Simulation summary

Q: What does r2SCAN+rVV10//rev-vdW-DF2 give for the reaction Ir(MeCp)* + O* → Ir* + cyclo[C(CH3)CH(O)CHCHCH]* on Ir(100) (remark: the same calculation in rev-vdW-DF2 missed its lab check; the saddle is only one stage's, and another may be higher; DFT didn't follow the whole path)?
A: The activation barrier with respect to the separately adsorbed reactants is 2.62 eV.

Task: estimate the rev-vdW-DF2 result for the reaction Rh(cod)(Cp)* + O* → Rh(cod)* + cyclo[CH(O)CHCHCHCH]* on Rh(211) (cod: 1,5-cyclooctadiene) (remark: this method missed its lab check; an adsorbate's ring lies on the surface, and has nearly left its metal; only an estimate, as no saddle converged).
Answer: activation barrier with respect to the separately adsorbed reactants 1.21 eV

Task: estimate the RPBE//rev-vdW-DF2 result for the reaction Cu(Cp)* + H* → Cu* + CpH* on Al/Cu-terminated η2-CuAl(001) (axes b < c < a) (remark: the saddle is only one stage's, and another may be higher; DFT didn't follow the whole path).
Answer: activation barrier with respect to the separately adsorbed reactants 1.45 eV

Q: What does r2SCAN+rVV10//rev-vdW-DF2 give for the reaction of adsorbed ZrBr4 with adsorbed AlCl2 to adsorbed AlBrCl2 and adsorbed ZrBr3 on Al-terminated D0₂₃-ZrAl3(110) (remark: the same calculation in rev-vdW-DF2 missed its lab check)?
A: The activation barrier with respect to the separately adsorbed reactants is 0.68 eV.

Q: What does optB88-vdW//rev-vdW-DF2 give for the reaction Ru(dmbd)(CO)3* + O* → Ru(dmbd)(CO)2* + CO2* on Ru(10-15) (dmbd: 2,3-dimethylbutadiene) (remark: the same calculation in rev-vdW-DF2 missed its lab check; the barrier may be far too high, as the path may not begin at the reactant's lowest pose; only an estimate, as no saddle converged)?
A: The activation barrier with respect to the separately adsorbed reactants is 1.41 eV.